trigonal SeTe<sub>5</sub>Zr<sub>3</sub> (P3m1) by HSE06+D3(BJ) -> lowest Γ-point phonon frequency excluding acoustic modes (imaginary reported as negative) 28.78 1/cm